DFT results

1. HfPtSe3Te (space group No. 1): DFT (r2SCAN) (remark: doubtful: the average over energy may be far from the value at the Fermi level itself, and can even change the other way) near-Fermi-level density of states (DOS, window half-width ≈ 0.4 eV) 0.214 states/eV per atom
2. Pt2B (space group No. 194), substitutional Te on the B site, site fraction 1/8: DFT (r2SCAN) near-Fermi-level density of states (DOS, window half-width ≈ 0.4 eV) 0.408 states/eV per atom
3. TiPd2 (space group No. 139), substitutional Sb on the Pd site, site fraction 1/18: HISS near-Fermi-level density of states (DOS, window half-width ≈ 0.4 eV) 0.301 states/eV per atom
4. Cu6GaGe (space group No. 25): DFT-PBEsol near-Fermi-level density of states (DOS, window half-width ≈ 0.4 eV) 0.300 states/eV per atom
5. W3AgRh8 (space group No. 2), middle impurity pair: DFT (r2SCAN) near-Fermi-level density of states (DOS, window half-width ≈ 0.4 eV) 0.676 states/eV per atom, energy of the pair relative to the two isolated defects -0.104 eV
6. NbNiB2 (space group No. 62): r2SCAN+SOC (remark: doubtful: the average over energy may be far from the value at the Fermi level itself, and can even change the other way) near-Fermi-level density of states (DOS, window half-width ≈ 0.4 eV) 0.363 states/eV per atom
7. ScAuAl (space group No. 190), substitutional Pd on the Au site (next to 6 Al and 3 Sc), site fraction 1/12: DFT (LDA) (remark: doubtful: the cells may differ in a second way, such as a distortion that only some of them made, so their differences needn't come from the stated change) near-Fermi-level density of states (DOS, window half-width ≈ 0.4 eV) 0.392 states/eV per atom
8. BaLa2Zn3 (space group No. 123): DFT (r2SCAN) near-Fermi-level density of states (DOS, window half-width ≈ 0.4 eV) 0.848 states/eV per atom